Relaxed structures from a DFT study of these cases:
- an O vacancy with added 2 H near the interface of HfO2/SiO2 on Si0.75Ge0.25(001) strained to Si
- an O vacancy near the interface of HfO2/SiO2 on Si0.75Ge0.25(001) strained to Si

They can include metastable forms and reference structures, such as a clean host or a free molecule. Learned potentials proposed many of the starting structures, and made any amorphous part.

A periodic cell (Ge22H5Hf33O130Si100, charge -1), relaxed in r2SCAN:
290
Lattice="10.8885 0 0 0 10.8885 0 1.0626 -0.3853 38.1647" pbc="T T T"
O 2.85 2.753 0.107
O 8.317 8.125 0.147
Si 4.056 3.852 0.232
Si 9.484 9.259 0.2
Si 1.6 1.737 0.339
Si 2.005 7.045 0.289
Si 4.078 9.379 0.285
Si 7.21 6.969 0.405
Si 7.509 1.789 0.487
Si 9.151 3.559 0.492
Ge 2.834 0.044 1.548
Si 0.252 8.124 1.499
Si 8.523 0.039 1.637
Si 5.686 2.762 1.613
Si 3.075 5.496 1.641
Ge 5.595 8.168 1.635
Ge 8.308 5.376 1.737
Ge 0.072 2.741 1.775
Si 4.303 1.361 2.941
Ge 1.565 4.199 3
Si 9.816 6.776 2.962
Si 1.526 9.505 2.972
Ge 7.028 9.602 2.971
Si 6.923 4.077 3.14
Si 4.341 6.793 3.113
Si 9.771 1.278 3.18
Ge 8.41 8.145 4.348
Si 5.621 0.027 4.375
Ge 2.939 2.722 4.358
Si 8.352 2.697 4.432
Si 0.208 5.493 4.436
Si 2.917 8.185 4.373
Si 5.656 5.458 4.516
Si 0.265 10.826 4.471
Si 1.596 1.351 5.803
Si 6.982 1.35 5.757
Si 4.264 4.089 5.787
Si 9.742 4.08 5.781
Si 1.573 6.837 5.758
Si 7.049 6.815 5.824
Si 4.293 9.533 5.77
Si 9.748 9.502 5.776
Ge 8.362 -0.017 7.14
Ge 5.618 2.701 7.145
Si 2.973 0.026 7.165
Si 0.216 2.714 7.16
Ge 2.911 5.464 7.164
Si 8.416 5.455 7.171
Ge 11.074 8.129 7.172
Si 5.664 8.177 7.166
Si 9.743 1.351 8.526
Ge 7.005 4.103 8.54
Si 4.324 6.801 8.546
Ge 1.577 9.549 8.54
Si 4.3 1.353 8.586
Si 1.55 4.085 8.552
Si 9.73 6.779 8.6
Si 7.016 9.514 8.566
Si 5.695 0.008 9.934
Si 11.043 -0.02 9.909
Ge 8.362 2.68 9.947
Si 2.958 2.774 9.903
Si 5.639 5.449 9.947
Si 8.365 8.156 9.947
Si 11.099 5.426 9.952
Ge 2.968 8.157 9.954
Si 1.562 1.372 11.128
Si 9.701 4.092 11.287
Si 1.57 6.784 11.324
Si 6.992 6.8 11.299
Si 4.379 9.541 11.289
Si 9.703 9.518 11.35
Si 7.005 1.324 11.396
Si 4.319 4.093 11.363
Ge 2.964 0.085 12.511
Ge 11.062 2.634 12.535
Ge 8.33 5.436 12.712
Si 2.985 5.516 12.705
Si 11.103 8.153 12.68
Si 8.338 -0.051 12.789
Si 5.669 2.71 12.773
Ge 5.684 8.166 12.751
Ge 1.565 4.049 13.872
Si 1.656 9.565 13.874
Si 9.778 1.285 14.047
Si 4.291 1.309 14.082
Si 9.75 6.82 14.075
Si 6.986 4.062 14.2
Si 4.243 6.888 14.195
Ge 7.037 9.502 14.345
Si 2.637 2.483 15.226
Si 10.924 5.18 15.231
Si 0.547 0.144 15.29
Si 8.73 2.907 15.336
Si 3.268 8.751 15.362
Si 5.063 10.398 15.407
Si 5.837 5.737 15.475
Si 8.26 7.814 15.616
O 1.565 1.351 15.719
O 9.83 4.058 15.782
O 7.079 6.723 15.868
H 0.819 5.787 16.326
O 3.039 3.294 16.567
O 8.257 2.085 16.668
O 11.185 10.221 16.693
H 5.309 -0.055 16.81
O 2.477 8.645 16.821
O 5.104 5.434 16.895
O 8.917 8.075 17.093
Si 1.275 9.35 17.683
O 6.435 3.451 17.791
Si 7.838 2.69 18.123
Si 2.57 3.361 18.12
O 10.038 5.898 18.112
O 1.049 3.967 18.224
Si 5.329 4.559 18.237
Si 9.791 7.482 18.34
O 11.227 8.224 18.36
O 9.176 3.5 18.602
O 2.631 1.879 18.725
O 3.834 4.167 18.771
Si 10.475 4.483 18.796
O 1.934 10.259 18.838
O 7.404 1.589 19.191
O 6.08 5.3 19.445
H 5.471 7.905 19.459
Si 2.01 0.753 19.692
O 9.007 7.72 19.751
O 11.385 1.258 20.026
O 6.58 10.206 20.245
O 10.684 4.723 20.364
Si 7.472 0.632 20.494
O 9.064 0.301 20.646
O 2.844 0.59 21.048
Si 6.387 5.031 21.005
Hf 5.897 8.572 21.096
Si 10.358 1.037 21.235
O 7.83 4.405 21.326
Si 9.149 7.969 21.356
O 5.24 4.052 21.625
O 6.32 6.518 21.659
O 3.325 5.808 21.823
O 10.298 8.936 21.768
O 7.046 1.334 21.871
Hf 9.721 4.463 22.018
O 10.05 2.425 22.087
O 7.737 8.473 22.058
O 9.296 6.559 22.209
O 4.204 8.313 22.161
O 1.594 7.759 22.259
O 2.8 3.175 22.354
Si 3.866 4.375 22.382
O 11.01 0.27 22.502
Si 3.039 7.221 22.548
O 4.996 10.651 22.83
Hf 3.204 1.003 22.955
O 11.298 4.834 23.319
Hf 0.665 9.236 23.283
Hf 7.54 6.66 23.459
O 2.513 9.986 23.542
Hf 6.449 0.922 23.706
O 1.584 1.799 23.937
O 4.856 2.15 23.868
O 3.799 4.648 24.029
O 6.458 5.02 23.991
Hf 10.431 1.54 24.128
O 8.852 4.871 24.113
O 8.406 2.018 24.211
O 3.325 7.216 24.215
O 5.875 7.606 24.242
Hf 4.466 9.236 24.238
Hf 1.837 3.804 24.338
O 11.445 7.818 24.801
Hf 10.417 6.025 24.901
O 8.71 7.448 24.938
O 10.605 10.594 24.904
O 6.28 10.132 24.965
Hf 7.505 3.619 25.168
Hf 5.031 5.94 25.153
O 3.744 0.387 25.281
O 10.974 3.093 25.434
O 6.556 1.663 25.749
O 1.359 5.49 25.652
Hf 4.524 2.248 25.959
O 2.687 3.039 26.099
O 5.592 4.047 26.121
Hf 2.15 7.329 26.144
O 3.701 8.793 26.155
O 6.686 6.283 26.517
O 3.748 6.039 26.68
O 8.59 9.754 26.697
O 9.752 5.988 26.775
Hf 6.807 -0.236 26.867
Hf 8.28 7.578 26.929
Hf 10.511 10.415 26.942
O 1.439 0.775 27.024
O 1.261 9.112 27.026
Hf 3.018 10.475 27.047
O 7.982 3.743 27.08
O 9.913 1.446 27.199
Hf 0.915 2.716 27.31
O 4.694 0.859 27.566
O 6.444 8.838 27.709
Hf 6.485 4.895 28.049
O 1.928 6.903 28.234
O 9.959 7.928 28.189
O 7.266 1.088 28.36
O 10.366 3.901 28.377
Hf 8.852 2.478 28.531
O 2.206 3.797 28.501
O 4.884 3.612 28.592
Hf 3.347 5.477 28.643
O 8.003 6.148 28.729
Hf 9.93 5.846 28.904
O 5.2 6.37 29.02
O 2.768 9.695 29.021
O 10.607 10.322 29.042
Hf 0.821 8.5 29.127
Hf 5.586 1.827 29.365
O 0.914 1.856 29.533
Hf 5.742 8.321 29.533
O 7.27 3.435 29.572
O 5.392 10.471 29.873
O 3.71 1.484 30.08
O 11.052 6.927 30.283
O 9.259 1.863 30.44
Hf 2.354 2.959 30.359
O 7.359 8.201 30.519
O 2.912 5.106 30.551
Hf 10.884 0.479 30.74
Hf 3.57 10.338 30.681
O 9.515 4.643 30.916
O 0.928 9.347 31.046
O 4.38 8.441 31.052
O 5.838 2.476 31.415
Hf 7.91 3.217 31.544
O 1.933 0.833 31.786
O 1.047 3.681 31.814
Si 10.563 4.485 32.122
Si 7.694 8.395 32.084
O 3.488 3.364 32.245
O 7.065 4.906 32.239
Hf 11.15 7.851 32.28
O 9.871 0.07 32.443
O 2.374 7.197 32.428
O 9.155 7.839 32.358
O 7.444 9.94 32.474
Hf 2.496 5.168 32.606
Si 4.818 2.583 32.682
O 7.802 1.694 32.809
O 11.214 5.798 32.791
O 6.491 7.574 32.91
O 3.21 9.819 32.88
Si 8.398 0.228 33.079
O 4.247 1.11 33.088
O 4.716 5.925 33.104
Hf 4.045 7.932 33.103
Si 2.74 0.455 33.163
O 9.762 3.56 33.233
Si 6.364 5.922 33.242
O 5.43 3.307 34.018
O 11.19 8.697 34.09
O 1.917 0.756 34.488
O 2.428 5.165 34.58
O 8.254 0.039 34.709
O 7.176 5.825 34.661
Si 9.974 3.412 34.884
O 3.412 7.584 34.98
O 11.5 2.865 35.239
O 8.788 2.481 35.438
O 9.628 4.888 35.437
O 9.255 7.446 35.41
O 3.48 2.525 35.513
Si 5.106 2.779 35.536
Si 10.757 8.112 35.515
Si 1.949 1.941 35.597
Si 8.48 6.038 35.613
Si 2.437 6.42 35.59
Si 7.799 1.215 35.712
O 6.187 1.548 35.681
O 11.819 6.953 35.896
O 5.444 3.771 36.795
O 10.811 9.188 36.772
O 1.853 1.25 37.065
O 2.847 5.842 37.066
O 7.864 5.965 37.12
O 8.117 0.742 37.221
H 5.796 9.568 37.247
H 10.723 3.62 37.348
O 4.026 7.896 37.979

A periodic cell (Ge22H5Hf33O130Si100, charge +1), relaxed in r2SCAN:
290
Lattice="10.8885 0 0 0 10.8885 0 1.0626 -0.3853 38.1647" pbc="T T T"
O 2.842 2.762 0.068
O 8.312 8.13 0.125
Si 4.045 3.861 0.225
Si 9.473 9.269 0.211
Si 1.592 1.748 0.323
Si 1.996 7.055 0.298
Si 4.067 9.384 0.278
Si 7.205 6.977 0.406
Si 7.501 1.801 0.488
Si 9.141 3.569 0.484
Ge 2.824 0.053 1.537
Si 0.242 8.135 1.504
Si 8.509 0.049 1.638
Si 5.674 2.771 1.608
Si 3.067 5.502 1.641
Ge 5.585 8.177 1.63
Ge 8.302 5.385 1.735
Ge 0.065 2.751 1.762
Si 4.292 1.37 2.935
Ge 1.555 4.205 2.997
Si 9.807 6.784 2.963
Si 1.52 9.519 2.97
Ge 7.017 9.608 2.97
Si 6.914 4.086 3.134
Si 4.334 6.801 3.11
Si 9.765 1.29 3.174
Ge 8.4 8.154 4.346
Si 5.61 0.036 4.372
Ge 2.93 2.73 4.355
Si 8.344 2.708 4.426
Si 0.2 5.501 4.434
Si 2.91 8.195 4.369
Si 5.649 5.467 4.513
Si 0.256 10.838 4.468
Si 1.588 1.361 5.802
Si 6.974 1.361 5.752
Si 4.257 4.098 5.783
Si 9.733 4.089 5.779
Si 1.565 6.847 5.754
Si 7.041 6.824 5.822
Si 4.284 9.542 5.767
Si 9.739 9.512 5.772
Ge 8.354 -0.006 7.134
Ge 5.61 2.71 7.143
Si 2.965 0.035 7.165
Si 0.208 2.725 7.157
Ge 2.903 5.473 7.159
Si 8.408 5.466 7.169
Ge 11.067 8.141 7.169
Si 5.656 8.188 7.163
Si 9.736 1.36 8.522
Si 1.543 4.095 8.548
Ge 6.998 4.112 8.538
Si 4.315 6.811 8.54
Ge 1.568 9.559 8.54
Si 4.292 1.363 8.586
Si 9.723 6.79 8.598
Si 7.007 9.527 8.561
Si 5.689 0.02 9.933
Si 11.037 -0.005 9.909
Ge 8.357 2.688 9.944
Si 2.945 2.783 9.903
Si 11.094 5.437 9.949
Si 5.627 5.457 9.941
Si 8.36 8.175 9.942
Ge 2.96 8.164 9.951
Si 1.551 1.385 11.139
Si 9.705 4.094 11.282
Si 1.564 6.793 11.325
Si 6.981 6.816 11.282
Si 9.697 9.535 11.349
Si 4.366 9.553 11.284
Si 7 1.335 11.395
Si 4.307 4.102 11.359
Ge 2.954 0.093 12.516
Ge 11.059 2.648 12.558
Ge 8.323 5.448 12.68
Si 2.973 5.518 12.709
Ge 5.674 8.176 12.739
Si 11.1 8.171 12.675
Si 8.342 -0.028 12.794
Si 5.657 2.717 12.765
Ge 1.57 4.054 13.907
Si 1.643 9.579 13.889
Si 9.744 6.819 14.046
Si 4.285 1.316 14.084
Si 9.768 1.307 14.08
Si 6.983 4.083 14.167
Si 4.236 6.897 14.186
Ge 7.023 9.521 14.328
Si 10.906 5.192 15.231
Si 0.546 0.162 15.313
Si 2.645 2.48 15.255
Si 8.707 2.952 15.338
Si 5.841 5.745 15.443
Si 3.264 8.753 15.359
Si 5.055 10.403 15.408
Si 8.24 7.814 15.554
O 1.572 1.354 15.777
O 9.807 4.091 15.831
O 7.065 6.739 15.905
H 0.767 5.825 16.343
O 3.086 3.267 16.612
O 8.174 2.174 16.683
O 11.189 10.225 16.731
H 5.301 -0.061 16.818
O 2.483 8.633 16.845
O 5.122 5.401 16.873
O 8.929 8.041 17.074
Si 1.306 9.373 17.69
O 6.495 3.558 18.076
Si 7.854 2.687 18.178
Si 2.621 3.364 18.152
O 10.027 5.865 18.187
Si 9.88 7.451 18.214
O 1.087 3.954 18.26
Si 5.33 4.658 18.278
O 11.238 8.246 18.419
O 9.235 3.421 18.688
O 2.699 1.902 18.812
O 3.85 4.221 18.816
Si 10.519 4.428 18.835
O 1.97 10.26 18.862
O 7.404 1.479 19.137
O 5.989 5.606 19.435
H 8.048 7.272 19.601
Si 2.064 0.745 19.723
O 8.912 7.702 19.743
O 11.443 1.246 20.08
O 6.638 10.028 20.18
Si 7.498 0.522 20.424
O 10.727 4.728 20.397
O 9.098 0.238 20.576
Si 6.398 5.214 20.962
O 2.909 0.541 21.079
Si 10.35 1.01 21.219
O 7.841 4.554 21.227
Si 9.21 8.034 21.469
O 5.288 4.204 21.595
O 6.465 6.718 21.615
Hf 5.952 8.838 21.583
O 10.459 8.929 21.562
O 7.058 1.169 21.828
O 3.224 5.75 21.82
O 4.104 8.213 21.908
Hf 9.719 4.437 22.009
O 10.009 2.405 22.051
O 9.325 6.6 22.226
O 7.9 8.64 22.249
O 2.884 3.123 22.336
O 1.525 7.673 22.33
Si 3.887 4.375 22.356
O 10.933 0.233 22.519
Si 3.004 7.191 22.508
O 5.276 10.34 22.783
Hf 3.179 1.028 22.972
O 11.287 4.803 23.303
Hf 0.689 9.228 23.271
Hf 7.588 6.653 23.511
O 2.553 9.936 23.475
Hf 6.568 0.861 23.736
O 4.913 1.993 23.788
O 1.569 1.79 23.855
O 3.828 4.626 24.007
O 6.462 5.04 23.952
Hf 10.421 1.521 24.143
O 8.855 4.88 24.1
O 5.871 7.668 24.111
O 8.395 1.996 24.164
O 3.363 7.248 24.184
Hf 1.843 3.809 24.329
Hf 4.402 9.236 24.364
O 11.455 7.831 24.815
Hf 10.434 6.029 24.904
O 8.739 7.466 24.942
O 10.636 10.586 24.908
Hf 5.029 5.949 25.123
O 6.227 10.151 25.064
O 3.718 0.327 25.225
Hf 7.49 3.621 25.165
O 11.003 3.069 25.413
O 1.387 5.48 25.614
O 6.586 1.678 25.733
Hf 4.549 2.212 25.925
O 2.713 2.998 26.043
O 5.582 4.031 26.055
Hf 2.146 7.314 26.18
O 3.717 8.768 26.236
O 6.696 6.286 26.442
O 3.758 6.029 26.649
O 8.595 9.772 26.69
O 9.795 5.999 26.767
Hf 6.808 -0.249 26.948
O 1.451 0.773 27.009
O 7.994 3.766 27.047
Hf 8.297 7.595 26.951
O 1.276 9.115 27.037
Hf 10.512 10.416 26.966
Hf 3.004 10.473 27.106
O 9.917 1.454 27.185
Hf 0.93 2.711 27.327
O 4.697 0.865 27.518
O 6.497 8.799 27.718
Hf 6.504 4.918 28.029
O 1.941 6.896 28.227
O 9.964 7.947 28.185
O 7.272 1.129 28.362
O 10.386 3.917 28.353
Hf 8.873 2.498 28.542
O 4.912 3.634 28.548
O 2.247 3.777 28.468
Hf 3.369 5.463 28.647
O 8.01 6.182 28.683
Hf 9.943 5.852 28.923
O 5.22 6.367 28.989
O 2.752 9.727 29.048
O 10.612 10.332 29.037
Hf 0.822 8.508 29.153
Hf 5.602 1.881 29.37
O 0.915 1.865 29.493
O 7.294 3.482 29.549
Hf 5.763 8.308 29.554
O 5.419 10.47 29.81
O 3.73 1.504 30.043
O 11.067 6.924 30.269
O 9.275 1.889 30.427
Hf 2.348 2.958 30.361
O 2.915 5.094 30.527
O 7.376 8.176 30.531
Hf 3.626 10.36 30.692
Hf 10.893 0.487 30.753
O 9.527 4.676 30.881
O 4.398 8.459 31.04
O 0.885 9.355 31.054
O 5.837 2.52 31.385
Hf 7.919 3.249 31.557
O 1.939 0.854 31.747
O 1.04 3.688 31.794
Si 10.562 4.503 32.105
Si 7.699 8.392 32.102
O 3.482 3.367 32.23
O 7.061 4.932 32.221
Hf 11.151 7.864 32.321
O 9.865 0.099 32.431
O 2.383 7.205 32.411
O 9.16 7.83 32.366
O 7.452 9.945 32.45
Hf 2.502 5.178 32.62
Si 4.82 2.597 32.668
O 7.781 1.698 32.766
O 11.222 5.807 32.779
O 3.199 9.829 32.845
O 6.482 7.587 32.917
O 4.258 1.1 33.008
Si 8.387 0.241 33.072
Si 2.739 0.47 33.14
O 4.708 5.934 33.091
Hf 4.04 7.941 33.129
O 9.732 3.58 33.191
Si 6.359 5.931 33.247
O 5.43 3.311 33.998
O 11.183 8.721 34.098
O 1.914 0.774 34.454
O 2.425 5.18 34.573
O 8.238 0.055 34.691
O 7.169 5.828 34.656
Si 9.96 3.423 34.862
O 3.397 7.59 34.972
O 11.49 2.875 35.187
O 8.766 2.494 35.392
O 9.623 4.905 35.397
O 9.243 7.46 35.391
O 3.472 2.537 35.463
Si 5.099 2.79 35.53
Si 10.74 8.129 35.529
Si 1.94 1.957 35.578
Si 8.475 6.049 35.613
Si 2.42 6.427 35.604
Si 7.786 1.228 35.708
O 6.174 1.554 35.656
O 11.801 6.958 35.871
O 5.435 3.784 36.779
O 10.808 9.2 36.776
O 1.845 1.268 37.038
O 2.829 5.851 37.068
O 7.867 5.965 37.114
O 8.117 0.764 37.207
H 5.784 9.57 37.235
H 10.696 3.618 37.327
O 4.016 7.899 37.965

A periodic cell (Ge22H5Hf33O130Si100, charge +1), relaxed in r2SCAN:
290
Lattice="10.8885 0 0 0 10.8885 0 1.0626 -0.3853 38.1647" pbc="T T T"
O 2.846 2.763 0.068
O 8.314 8.132 0.126
Si 4.05 3.861 0.224
Si 9.478 9.269 0.211
Si 1.596 1.748 0.323
Si 2 7.055 0.296
Si 4.071 9.386 0.28
Si 7.209 6.978 0.406
Si 7.505 1.801 0.487
Si 9.144 3.57 0.485
Ge 2.827 0.054 1.539
Si 0.246 8.135 1.504
Si 8.513 0.05 1.639
Si 5.678 2.771 1.607
Si 3.071 5.503 1.64
Ge 5.589 8.177 1.63
Ge 8.306 5.386 1.736
Ge 0.069 2.751 1.762
Si 4.294 1.372 2.937
Ge 1.558 4.207 2.998
Si 9.81 6.786 2.965
Si 1.522 9.52 2.971
Ge 7.02 9.61 2.971
Si 6.917 4.087 3.134
Si 4.337 6.803 3.111
Si 9.768 1.292 3.175
Ge 8.403 8.156 4.349
Si 5.613 0.038 4.374
Ge 2.933 2.732 4.358
Si 8.347 2.71 4.428
Si 0.203 5.503 4.437
Si 2.913 8.197 4.37
Si 5.652 5.468 4.514
Si 0.259 10.84 4.47
Si 1.589 1.363 5.805
Si 6.977 1.364 5.754
Si 4.26 4.101 5.785
Si 9.735 4.092 5.781
Si 1.568 6.85 5.757
Si 7.042 6.826 5.825
Si 4.286 9.544 5.77
Si 9.742 9.516 5.776
Ge 8.357 -0.001 7.137
Ge 5.612 2.713 7.146
Si 2.966 0.037 7.168
Si 0.209 2.728 7.161
Ge 2.907 5.477 7.162
Si 8.411 5.468 7.173
Ge 11.07 8.144 7.172
Si 5.657 8.19 7.167
Si 9.738 1.364 8.528
Si 1.545 4.1 8.549
Ge 7 4.114 8.543
Si 4.315 6.815 8.547
Ge 1.569 9.562 8.546
Si 4.293 1.366 8.589
Si 9.725 6.794 8.602
Si 7.009 9.531 8.562
Si 5.691 0.022 9.936
Si 11.037 -0.003 9.917
Si 2.945 2.786 9.904
Si 5.63 5.462 9.946
Si 8.362 8.181 9.944
Ge 8.359 2.693 9.953
Si 11.099 5.442 9.951
Ge 2.96 8.168 9.96
Si 1.552 1.391 11.143
Si 9.71 4.102 11.287
Si 1.56 6.799 11.336
Si 6.984 6.825 11.285
Si 4.371 9.557 11.291
Si 7.003 1.333 11.4
Si 4.305 4.106 11.359
Si 9.696 9.537 11.36
Ge 2.956 0.098 12.518
Ge 11.058 2.652 12.564
Si 2.971 5.519 12.713
Ge 8.341 5.472 12.681
Ge 5.681 8.183 12.749
Si 11.094 8.173 12.693
Si 8.338 -0.032 12.808
Si 5.654 2.719 12.76
Ge 1.562 4.064 13.914
Si 1.645 9.587 13.89
Si 4.288 1.32 14.088
Si 9.769 1.307 14.085
Si 6.995 4.091 14.139
Si 9.738 6.834 14.087
Si 4.232 6.904 14.187
Ge 7.029 9.512 14.355
Si 2.643 2.485 15.249
Si 0.548 0.165 15.32
Si 8.704 2.962 15.326
Si 10.907 5.2 15.253
Si 5.856 5.745 15.409
Si 3.258 8.758 15.366
Si 5.053 10.406 15.415
Si 8.242 7.819 15.627
O 1.57 1.365 15.781
O 9.805 4.089 15.835
O 7.048 6.736 15.946
H 0.773 5.815 16.367
O 3.087 3.268 16.618
O 8.122 2.202 16.664
O 11.187 10.226 16.727
H 5.292 -0.053 16.826
O 2.475 8.624 16.842
O 5.144 5.343 16.854
O 8.887 8.057 17.133
Si 1.275 9.338 17.691
Si 2.557 3.337 18.141
Si 7.866 2.651 18.186
O 6.458 3.491 18.175
O 1.047 3.95 18.241
Si 5.25 4.522 18.202
O 9.99 5.882 18.189
Si 9.783 7.484 18.363
O 11.219 8.219 18.393
O 9.214 3.428 18.675
O 2.668 1.881 18.793
O 3.804 4.198 18.825
Si 10.483 4.463 18.821
O 1.956 10.235 18.857
H 6.531 6.253 19.029
O 7.464 1.418 19.118
O 5.941 5.584 19.413
Si 2.044 0.717 19.713
O 8.967 7.728 19.783
O 11.425 1.233 20.06
O 6.632 10.037 20.195
Si 7.51 0.509 20.444
O 10.724 4.707 20.39
O 9.101 0.223 20.654
O 2.901 0.54 21.065
Si 6.413 5.142 21.079
Si 10.372 1.007 21.24
O 7.833 4.455 21.194
Si 9.184 7.984 21.379
O 5.223 4.15 21.507
O 6.411 6.654 21.612
Hf 5.96 8.825 21.576
O 10.366 8.93 21.741
O 7.035 1.2 21.817
O 3.216 5.751 21.794
O 4.104 8.2 21.868
Hf 9.742 4.449 22.015
O 10.03 2.404 22.071
O 9.293 6.554 22.206
O 7.863 8.557 22.241
O 2.84 3.116 22.316
Si 3.841 4.362 22.326
O 1.524 7.68 22.323
O 11.026 0.26 22.521
Si 3.003 7.196 22.489
O 5.29 10.325 22.778
Hf 3.164 1.007 22.965
O 11.298 4.8 23.309
Hf 0.679 9.218 23.299
Hf 7.617 6.694 23.525
O 2.579 9.928 23.477
Hf 6.563 0.861 23.726
O 4.896 1.981 23.777
O 1.595 1.787 23.905
O 6.471 5.041 23.885
O 3.829 4.615 23.972
Hf 10.435 1.524 24.143
O 8.862 4.885 24.116
O 5.874 7.671 24.107
O 8.401 1.992 24.16
O 3.373 7.24 24.165
Hf 1.852 3.802 24.344
Hf 4.41 9.235 24.366
O 11.475 7.813 24.837
Hf 10.448 6.017 24.923
O 10.629 10.585 24.907
O 8.772 7.478 24.957
Hf 7.496 3.623 25.144
Hf 5.039 5.937 25.087
O 6.239 10.147 25.059
O 3.732 0.321 25.24
O 11.004 3.073 25.419
O 1.402 5.467 25.629
O 6.585 1.673 25.724
Hf 4.555 2.203 25.928
O 5.59 4.031 26.009
O 2.725 3.005 26.059
Hf 2.165 7.307 26.181
O 3.726 8.761 26.238
O 6.721 6.271 26.405
O 3.783 6.02 26.633
O 8.604 9.769 26.7
O 9.805 5.99 26.781
Hf 6.814 -0.255 26.942
O 1.46 0.771 27.008
O 7.996 3.756 27.033
Hf 8.309 7.595 26.959
O 1.285 9.112 27.041
Hf 10.522 10.415 26.967
Hf 3.011 10.467 27.109
O 9.928 1.452 27.188
Hf 0.936 2.708 27.333
O 4.709 0.855 27.523
O 6.505 8.789 27.712
Hf 6.513 4.915 28.003
O 1.966 6.896 28.227
O 9.972 7.939 28.194
O 7.28 1.125 28.356
O 10.389 3.914 28.359
Hf 8.875 2.497 28.535
O 4.925 3.618 28.503
O 2.25 3.775 28.475
Hf 3.382 5.455 28.637
O 8.009 6.179 28.675
Hf 9.944 5.846 28.931
O 5.232 6.359 28.977
O 10.62 10.327 29.037
O 2.76 9.725 29.054
Hf 0.833 8.503 29.154
Hf 5.611 1.879 29.359
O 0.923 1.86 29.492
O 7.295 3.481 29.541
Hf 5.772 8.299 29.549
O 5.432 10.464 29.806
O 3.741 1.502 30.04
O 11.083 6.915 30.268
O 9.278 1.889 30.422
Hf 2.356 2.952 30.363
O 2.948 5.084 30.525
O 7.383 8.17 30.528
Hf 3.642 10.359 30.69
Hf 10.899 0.484 30.751
O 9.529 4.678 30.882
O 4.409 8.453 31.037
O 0.885 9.352 31.055
O 5.838 2.526 31.378
Hf 7.921 3.247 31.55
O 1.947 0.853 31.745
O 1.045 3.696 31.784
Si 10.566 4.505 32.105
Si 7.706 8.39 32.098
O 3.481 3.358 32.238
O 7.07 4.931 32.221
Hf 11.157 7.862 32.322
O 9.87 0.102 32.429
O 2.39 7.203 32.406
O 9.167 7.829 32.363
O 7.458 9.943 32.445
Hf 2.509 5.177 32.614
Si 4.826 2.594 32.666
O 7.782 1.697 32.76
O 11.227 5.806 32.782
O 3.207 9.827 32.841
O 6.49 7.586 32.916
O 4.269 1.094 33.002
Si 8.391 0.242 33.068
Si 2.747 0.468 33.137
O 4.717 5.932 33.089
Hf 4.048 7.938 33.125
O 9.74 3.577 33.19
Si 6.367 5.93 33.246
O 5.437 3.308 33.996
O 11.189 8.721 34.098
O 1.924 0.772 34.452
O 2.434 5.18 34.568
O 8.24 0.054 34.687
O 7.175 5.827 34.656
Si 9.967 3.421 34.86
O 3.404 7.589 34.969
O 11.497 2.873 35.186
O 8.773 2.492 35.39
O 9.63 4.902 35.396
O 9.25 7.458 35.391
O 3.479 2.535 35.462
Si 5.106 2.79 35.529
Si 10.747 8.127 35.529
Si 1.947 1.955 35.576
Si 8.482 6.047 35.613
Si 2.428 6.426 35.601
Si 7.792 1.227 35.707
O 6.18 1.554 35.657
O 11.808 6.956 35.869
O 5.44 3.784 36.778
O 10.814 9.198 36.776
O 1.851 1.267 37.036
O 2.837 5.851 37.066
O 7.874 5.964 37.114
O 8.124 0.763 37.206
H 5.787 9.573 37.237
H 10.699 3.618 37.327
O 4.019 7.902 37.965
